Calculated properties

α-alumina [R3̄c], As substituting for O (AsO), charge state +5, As relaxed off-center, resembling an interstitial–vacancy pair
functional: DFT-HSE06
remark: its small supercell probably lowers the symmetry; rough, as an atom is too loosely held to be harmonic
on-site force constant of As along the softest direction: 6.5 eV/Å²
on-site force constant of As along the intermediate principal axis: 35.9 eV/Å²
maximum principal value of the onsite force-constant tensor Φ_ii of the arsenic atom: 38.8 eV/Å²